Calculated properties

compound; symmetry; case; method; average distance between the defect H atom and 2 neighboring Al atoms [angstrom]
wurtzite aluminum nitride; No. 186; vacancy–H defect pair (v_N–H_i), charge -1, C1 but nearly Cs symmetry; RPBE at r2SCAN's lattice; 1.641